According to HISS, a Pb-for-In substitution in Ge₂BiInTe₅ [P3m1] (1 out of 4) has a DOS within ~0.4 eV of EF of 0.151 states/eV per atom.